- Ir growth on Ir(211) by thermal ALD with alternating pulses of Ir(Cp)(COD) and H2, doses: 10 Pa for 2 s then 100 Pa for 10 s, with 5 s purges, cod: 1,5-cyclooctadiene: a mean-field microkinetic model on r2SCAN+rVV10//rev-vdW-DF2 (worse than guessing on published processes) (remark: this model missed its lab check; every site acts as a step edge in the model; the precursor already loosens a ligand as it lands; the model has no sink for the precursor's carbon, so any that stays limits growth; self-limited growth) net Ir atom uptake per ALD cycle at 300 °C 0.80 atoms/nm²
- reaction ZrI4* + AlH3* → AlH3I* + ZrI3* on D0₂₃-structured ZrAl3(110) with Al termination: harmonic transition-state theory on optB88-vdW//rev-vdW-DF2 (remark: the same calculation in rev-vdW-DF2 missed its lab check on barriers) log10 k_fwd (s⁻¹ per site, unit coverages) at 200 °C 4.1, log10 k_fwd (s⁻¹ per site, unit coverages) at 300 °C 5.5, log10 k_fwd (s⁻¹ per site, unit coverages) at 400 °C 6.5, log10(k_rev/s⁻¹) at 300 °C, per site at unit coverages 8.8
- amorphous In-Zn oxide (In:Zn = 2:1), O atom (neighbours In at 2.10 Å (which has 5 O), In at 2.11 Å (3 O), In at 2.29 Å (6 O); 2.41 Å from the defect) at an O vacancy (charge 0; the missing O was bonded to 4 In; nearest metals In at 1.7 Å, In at 2.4 Å, In at 2.5 Å, In at 2.8 Å and Zn at 3.7 Å): LAK ΔSCF on r2SCAN geometries (remark: not checked against measurements; a learned potential made the glass; includes a lasting rearrangement of the glass) ΔBE(O 1s) relative to the O mean in the defect-free film -0.51 eV
- SiMe3(NMe2) adsorbed on bare tetragonal SrTiO3(001), TiO2-ended, molecular adsorption, coverage 0.83 nm⁻²: r2SCAN+rVV10 (remark: the real surface's reconstruction is left out; at best metastable, as a reacted form is lower in r2SCAN+rVV10) shortest bond from adsorbate N to surface Ti 2.30 Å, maximum change in Si–N bond length upon adsorption 0.075 Å, maximum change in C–N bond length upon adsorption 0.036 Å, maximum change in C–H bond length upon adsorption -0.011 Å
- a-InGaZnO4 cooled at a rate of 3 × 10¹² K/s, Ga atom (neighbours O at 1.80, 1.83 and 1.83 Å; H at 1.70 Å; nearest metal Zn at 3.16 Å; 1.7 Å from the defect) at an O vacancy holding one H (charge +1; as H on metal; the missing O was bonded to 1 In, 1 Ga and 1 Zn; nearest metals Ga at 1.9 Å, Zn at 1.9 Å, In at 2.2 Å, Ga at 3.5 Å and Ga at 3.5 Å): LAK on r2SCAN geometries (remark: such values missed their lab check; a learned potential made the glass) NQCC C_Q for Ga-71 12.2 MHz, asymmetry parameter of the nuclear quadrupole interaction 0.63
- amorphous In-Ga mixed oxide with a molar In-to-Ga ratio of 1:5, O atom (bonded to 1 In and 2 Ga; 3.88 Å from the defect) at interstitial H (charge -1; as H on metal; nearest metals In at 1.8 Å, Ga at 2.5 Å, Ga at 2.7 Å, Ga at 2.9 Å and Ga at 3.0 Å): LAK on r2SCAN geometries (remark: such values missed their lab check; a learned potential made the glass; usually not the lowest form at this charge) oxygen-17 quadrupolar coupling C_Q 5.09 MHz
- TaN in P-6m2, Cu migration by the interstitial mechanism: optB86b-vdW on r2SCAN geometries (remark: not checked against measurements; a lower path may be missing) in-plane migration barrier, (001) plane 3.86 eV, upper-bound activation energy for migration in three dimensions 4.97 eV
- bare amorphous HfO2, recoil ejection of O from the surface, kick along the outward normal to the O atom, which has 3 O-Hf bonds to the surface and lies 1.21 Å below the highest atom, 1.19 nm² cell at 0 K, one trajectory after a recoil of 11.13 eV: r2SCAN molecular dynamics (remark: a learned potential made the glass) atomic-sphere magnetic moment of the O at t = 4.74 fs 0.00 μB, atomic-sphere magnetic moment of the O at t = 10.08 fs 0.00 μB, atomic-sphere magnetic moment of the O at t = 15.48 fs 0.00 μB, atomic-sphere magnetic moment of the O at t = 23.62 fs 0.77 μB, atomic-sphere magnetic moment of the O at t = 34.92 fs 1.18 μB, atomic-sphere magnetic moment of the O at t = 45.81 fs 1.25 μB
- Si4O5N2 in the amorphous state, reaction Si-O + H2 → Si-H + H-O of one molecule with one Si-O bond, single bond of length 1.69 Å chosen for a low saddle-point energy, nearest neighbours 3 N and 1 O for the attacked Si and 2 Si for the leaving O, angle at the latter 94°: rev-vdW-DF2 on r2SCAN+rVV10 geometries (remark: the same calculation in r2SCAN+rVV10 missed its lab check on reaction energies; a learned potential made the glass) reaction energy relative to the gas-phase molecule and the pristine glass (negative = exothermic) -0.04 eV
- OH-terminated α-Al2O3(0001) with 15.3 bridging OH nm⁻², band of the torsion of CH3 bonded to Si (mixed with the skeletal bend at OH bonded to two Al; skeletal bend at Al bonded to six O; 4 modes per cell) at the reacting site before the step O-SiMe3* + AlMe3 → O-AlMe2* + SiMe4 (earlier: SiMe3(NMe2) binds at O-H and loses NMe2 as HNMe2), 1.4 nm² supercell: r2SCAN+rVV10 (remark: not checked against measurements; less sure, as it couples to atoms that were held) IR intensity per cell with the field normal to the surface 12 km/mol
- cubic silicon (Si) in Fd-3m, No. 227, Si vacancy at the vacancy-type Frank partial, Burgers vector 1/3⟨111⟩, line along ⟨110⟩, fault plane (111), core structure: 5/7 ring, with every atom fourfold, one defect per 15.4 Å of line: r2SCAN (remark: this method missed its lab check; may include the metastable core's own relaxation) defect–dislocation binding energy for q = 0, positive for attraction 2.83 eV, defect–dislocation binding energy for q = +1, positive for attraction 3.06 eV, defect–dislocation binding energy for q = -1, positive for attraction 2.82 eV
- hexagonal wurtzite ZnO(0001) hydroxylated to 5.6 bridging OH per nm², etch step *Zn + *OH + HF(g) + NH3(g) → *Zn-F + H2O(g) + NH3(g) (HF turning OH into H2O, with NH3 as the proton's relay), 1.08 nm² supercell: rev-vdW-DF2//r2SCAN+rVV10 (remark: not checked against measurements; a higher saddle may lie on the way; a lower path may exist; the polar slab has an unscreened field; the saddle covers only a later part of the step) ΔE‡ relative to the initial state of the path 0.01 eV, TS energy relative to isolated reactants -1.82 eV
- hydrogenated a-Si containing 10 atomic percent hydrogen (represented by H12Si108), reaction Si-H + CH3OH → Si-OCH3 + H2 of one molecule with one Si-H bond, one typical site, bond length 1.5 Å, first shell of attacked Si: H 1.50 Å, Si 2.33 Å, Si 2.35 Å, Si 2.48 Å, first shell of leaving H: 1 Si: rev-vdW-DF2 on r2SCAN+rVV10 geometries (remark: barely checked against measurements; a learned potential made the glass; other bonds change too; some cells of the glass have a lower form; probably about 0.2 eV too low, to judge by coupled cluster on molecules; the highest of 2 saddles) transition-state energy relative to the gas-phase molecule and pristine glass 2.05 eV
- Ge(111):H (1 H per top Ge), etch step (*Ge)GeF3 + HF(g) + HF(g) → *GeH + GeF4(g) + HF(g) (HF breaking the last Ge-Ge back bond, with a second HF as the proton's relay; once the site has reacted with 2 HF), 1.25 nm² supercell: HSE06-D3(BJ)//r2SCAN+rVV10 (remark: not checked against measurements; may include the relief of strain in an etched pit; other bonds change too) adsorbed product complex energy with respect to the isolated reactants 0.91 eV
- bare Ta(110), C atom (in C3H9Si; bonded to 3 H and Si, and to Ta of the surface; one of 2 alike) of reacted SiMe3Cl (split into C3H9Si (on Ta) and Cl (on Ta)), coverage 0.81 per nm²: RPBE ΔSCF on r2SCAN+rVV10 geometries (remark: its lab check passed, but had no case like this; other products may be lower) C 1s binding energy (referenced to the Fermi level, calibrated to one measured line) 283.96 eV
- outward diffusion of S at the Si-terminated PtSi(011) surface, axes b < a < c, 1.3 S atoms/nm², from its most stable site up to 2.37 Å deep to that on the surface: r2SCAN+rVV10 on rescaled rev-vdW-DF2 geometries (remark: not checked against measurements; a host atom moved far off its site; metastable, as a structure with a displaced host atom lies lower; the saddle leads to a state with a displaced host atom) energy barrier for the entire pathway, neglecting zero-point vibrational energy 0.08 eV
- Si vacancy (V_Si) near the SiO2/4H-SiC(1-100) interface, 4H-SiC region, 2.1 Å from interface no. 2, 4 C in the site's first coordination shell: HISS (remark: one site in one model; the defect moves or rebonds away from this site; includes a wider rearrangement of the stack; the same calculation in HSE06 missed its lab check) disproportionation energy U_eff for 2 D^q → D^(q+1) + D^(q−1), q = +1 1.60 eV, disproportionation energy U_eff for 2 D^q → D^(q+1) + D^(q−1), q = 0 0.43 eV, disproportionation energy U_eff for 2 D^q → D^(q+1) + D^(q−1), q = -1 -0.29 eV
- cubic indium(III) arsenide in F-43m, No. 216, vacancy on the In sublattice, in the q = -3 charge state: PBEsol (partly with r2SCAN force constants) + T-matrix (remark: not checked against measurements; the defect's scattering is probably a little low; a charged defect's resonance can depend on the cell's size; from a small supercell, whose images affect the defect strongly; the host's gap nearly or wholly closes in this functional; a lower structure may have been missed; this charge state may not be the stable one) lowest-lying phonon scattering resonance frequency, phase-shift derived, sharp or broad 2.2 THz
- polar orthorhombic Hf0.75Zr0.25O2 (space group 29) with a cation-site Ge fraction of 3.12%, cell relaxed to zero stress, single Hf23Zr8GeO64 SQS, all units switched together through Pbcm, oxygen penetrating the cation planes: r2SCAN+rVV10 (remark: not checked against measurements) ΔEsw (switching barrier) 158.8 meV per formula unit, ΔE between final and initial polarization states, E_final − E_initial, with dopants kept on their original sites -0.4 meV per formula unit, half the switched polarization along c 72.0 μC/cm²
- Aurivillius-phase SBT in Cmc2_1, No. 36, point defect Pd_i: HSE06 (remark: a further charge may be stable; a lower state may be missing; this method missed its lab check) max. stable charge state q 4 e, lowest stable charge state 0.00 e
- germanium (space group Fd-3m) substitutionally doped with zinc to 6.8×10²⁰ atoms/cm³ (1.56 atomic percent), periodic dopants in the neutral charge state, undoped r2SCAN lattice vectors, spin-orbit effects omitted, bottom of the conduction band taken at L: r2SCAN (remark: not checked against measurements) Fermi level depth below the valence band maximum (undoped host, rigid-band approximation, same hole concentration) 0.495 eV, density of states at EF with the host bands unperturbed and EF shifted to give the same hole concentration 4.8e+21 per eV per cm³
- monoclinic HfO2(010) sandwiched between Pt(111) electrodes, Pt atom (bonded to 1 N at 2.04 Å and 7 Pt at 2.66 to 2.96 Å; bonded to the added N; in the electrode's outer plane) at interstitial N (1.2 Å outside the electrode's outer plane) in a stack: PBEsol ΔSCF on r2SCAN geometries (remark: atoms' shifts narrowly missed their lab check; one small model of the interface) Pt 4f core-level shift relative to the mean binding energy inside the defect-free electrode 0.54 eV, initial-state part of ΔEB(Pt 4f) w.r.t. the mean EB of interior electrode sites with the defect absent 0.33 eV, screening contribution to the Pt 4f binding-energy shift, referenced to the average inside the electrode of the defect-free stack 0.21 eV
- subsurface N_i in NbSi2(10-12) (Si termination), most stable subsurface site at depths of 2.15 to 4.3 Å, 1.0 N per nm²: r2SCAN+rVV10 on rescaled rev-vdW-DF2 geometries (remark: the same calculation in rev-vdW-DF2 missed its lab check on pure metals) N absorption energy E_abs referenced to gas-phase NH3 − 3/2 H2 (negative values are exothermic) 2.16 eV, energy with respect to surface-adsorbed N 2.48 eV
- slab model of the tetragonal ZrO2 (101) surface (P42/nmc, free-standing, 6 cation layers), bare surfaces, (hkl) referred to 3.6 × 3.6 × 5.2 Å, 1 Ce-for-Zr substitution per 45 Å² cell, dopants in the second cation layer: PBEsol on r2SCAN+rVV10 geometries (remark: not checked against measurements) incorporation energy per Ce dopant from fluorite-structure CeO2, with monoclinic ZrO2 as by-product 0.238 eV per Ce, dopant-induced shift in the vacuum-level step ΔE_vac (dopant side minus far side) 0.01 eV